| formula | system | functional | remark | result |
|---|---|---|---|---|
| (101) surface of α-cristobalite SiO₂ with a single-silanol density of 4.9 nm⁻² | C atom (in a molecule with no bond to the surface; bonded to 2 H, C and S; one of 2 alike) of intact adsorbed Et2S, 0.61 nm⁻² coverage | PBEsol ΔSCF on r2SCAN+rVV10 geometries | its lab check passed, but had no case like this | BE(C 1s) relative to E_vac of the surface prior to adsorption (single-line experimental calibration) 290.75 eV |
| bare β-Si₃N₄ (0001) surface | C atom (in C2H5; bonded to 3 H and C; one of 2 alike) of reacted GaEt3 (split into C2H5Ga (on N) and 2 × C2H5 (on Si)), 0.67 nm⁻² coverage | HSE06 ΔSCF on r2SCAN+rVV10 geometries | its lab check passed, but had no case like this; the surface is metastable, as it has a lower form; other products may be lower | BE(C 1s) relative to E_vac of the surface prior to adsorption (single-line experimental calibration) 290.13 eV |
| bare In₀.₅Ga₀.₅As(110) surface | C atom (bonded to H and 2 C; one of 5 alike) of intact adsorbed aniline, 0.69 nm⁻² coverage | HSE06 ΔSCF on r2SCAN+rVV10 geometries | its lab check passed, but had no case like this; the alloy is an ordered stand-in | BE(C 1s) relative to E_vac of the surface prior to adsorption (single-line experimental calibration) 289.76 eV |
| bare (-111) surface of monoclinic ZrO₂ | C atom (in C4H9O; bonded to O and 3 C) of reacted tBuOH (split into C4H9O (on Zr) and H (on O)), 0.75 nm⁻² coverage | HSE06 ΔSCF on r2SCAN+rVV10 geometries | its lab check passed, but had no case like this; other products may be lower | BE(C 1s) relative to E_vac of the surface prior to adsorption (single-line experimental calibration) 291.40 eV |
| bare Ge(100), with buckled dimers (p(2×2)) | C atom (in C4H10Ga; bonded to 3 H and C; one of 2 alike) of reacted GaEt3 (split into C4H10Ga (on Ge) and C2H5 (on Ge)), coverage 0.78 per nm² | HSE06 ΔSCF on r2SCAN+rVV10 geometries | its lab check passed, but had no case like this; other products may be lower | BE(C 1s) relative to E_vac of the surface prior to adsorption (single-line experimental calibration) 289.29 eV |
| monoclinic HfO₂(-111) hydroxylated to 2.3 bridged and 2.3 terminal OH groups/nm² | C atom (in C8H10O2Ru; bonded to 3 C and Ru; one of 2 alike) of the adsorbed product of the step Ru(dmbd)(CO)3 → Ru(dmbd)(CO)2* + CO (dmbd = 2,3-dimethylbutadiene), 0.76 nm⁻² coverage | HSE06 ΔSCF on r2SCAN+rVV10 geometries | its lab check passed, but had no case like this; the product may have lower forms | BE(C 1s) relative to E_vac of the surface prior to adsorption (single-line experimental calibration) 289.99 eV |
| bare α-Al2O3(0001) | C atom (bonded to 2 H, N and C; 2.9 Å above the adsorbate-free surface's top heavy atom; one of 4 alike) of intact adsorbed Ta(NtBu)(NEt2)3, coverage 0.73 per nm² | HSE06 ΔSCF on r2SCAN+rVV10 geometries | its lab check passed, but had no case like this; partly dissociated, with a bond stretched by over 18% | BE(C 1s) relative to E_vac of the surface prior to adsorption (single-line experimental calibration) 290.35 eV |
| hydroxylated anatase TiO2(001), with 4.7 terminal OH per nm² | C atom (bonded to 3 H and C; one of 3 alike) of intact adsorbed NEt3, coverage 0.78 per nm² | HSE06 ΔSCF on r2SCAN+rVV10 geometries | the real surface's full reconstruction is left out; at best metastable, as a reacted form is lower | BE(C 1s) relative to E_vac of the surface prior to adsorption (single-line experimental calibration) 290.09 eV |
| bare Ta(110) | C atom (bonded to 3 H and Si; one of 3 alike) of intact adsorbed SiMe3Cl, coverage 0.81 per nm² | PBEsol ΔSCF on r2SCAN+rVV10 geometries | its lab check passed, but had no case like this; at best metastable, as a reacted form is lower; the hole is probably overscreened in this small cell; a charge-transfer final state, so the main line may lie higher | C 1s binding energy (referenced to the Fermi level, calibrated to one measured line) 285.05 eV |
| bare, unpassivated NiSi(010) (space group No. 62, Pnma setting, b shortest) | C atom (bonded to 2 H, N and C; one of 2 alike) of intact adsorbed SiH3(NEt2), 0.89 nm⁻² coverage | PBEsol ΔSCF on r2SCAN+rVV10 geometries | its lab check passed, but had no case like this; the thin slab distorts; the surface is metastable, as it has a lower form | C 1s binding energy (referenced to the Fermi level, calibrated to one measured line) 285.92 eV |
| Ir(111)-(2×2) with 0.25 ML of O in fcc sites | C atom (bonded to 2 H, N and C) of intact adsorbed HNEtMe, 0.98 nm⁻² coverage | r2SCAN ΔSCF on r2SCAN+rVV10 geometries | its lab check passed, but had no case like this | C 1s binding energy (referenced to the Fermi level, calibrated to one measured line) 285.19 eV |
| OH-terminated β-Ga₂O₃(010) with 5.8 terminal and 5.8 bridging hydroxyls per nm² | C atom (in C4H10Ga; bonded to 3 H and C; C-C 1.54 Å) of the adsorbed product of the step O-H* + GaEt3 → O-GaEt2* + C2H6, 0.73 nm⁻² coverage | r2SCAN ΔSCF on r2SCAN+rVV10 geometries | its lab check passed, but had no case like this; the product may have lower forms | BE(C 1s) relative to E_vac of the surface prior to adsorption (single-line experimental calibration) 289.52 eV |
| bare cubic TaN(100), distorted | C atom (bonded to H and 2 C, and to Ta of the surface; C-C 1.38 to 1.46 Å, C-surface Ta 2.74 Å; one of 2 alike) of intact adsorbed CoCp2, coverage 0.65 per nm² | r2SCAN ΔSCF on r2SCAN+rVV10 geometries | its lab check passed, but had no case like this; the thin slab distorts; the surface is metastable, as it has a lower form; partly dissociated, with a bond stretched by over 18%; the slab is probably too thin, so it may be 0.4 eV off | C 1s binding energy (referenced to the Fermi level, calibrated to one measured line) 284.51 eV |
| uncovered (111) face of copper | C atom (bonded to 3 H and C; one of 3 alike) of intact adsorbed tBuNH2, 1.14 nm⁻² coverage | PBEsol ΔSCF on r2SCAN+rVV10 geometries | its lab check passed, but had no case like this; the hole is probably overscreened in this small cell | C 1s binding energy (referenced to the Fermi level, calibrated to one measured line) 284.82 eV |
| 4H-SiC(0001):OH (all top Si atoms singly terminated) | C atom (bonded to 3 H and Al; one of 3 alike) of intact adsorbed AlMe3, 1.02 nm⁻² coverage | HSE06 ΔSCF on r2SCAN+rVV10 geometries | its lab check passed, but had no case like this; an idealized termination | BE(C 1s) relative to E_vac of the surface prior to adsorption (single-line experimental calibration) 287.62 eV; C 1s BE shift from the substrate signal -0.23 eV |
| hydroxylated wurtzite ZnO(0001) surface with 5.6 OH per nm² in bridge sites | C atom (in C4H10In; bonded to 3 H and C; one of 2 alike) of the adsorbed product of the step O-H* + InEt3 → O-InEt2* + C2H6, 0.92 nm⁻² coverage | HSE06 ΔSCF on r2SCAN+rVV10 geometries | its lab check passed, but had no case like this; the slab has an unscreened polarization field; the slab's own field lowers the top's lines by roughly 0.2 eV against the substrate's; the product may have lower forms | BE(C 1s) relative to E_vac of the surface prior to adsorption (single-line experimental calibration) 288.23 eV |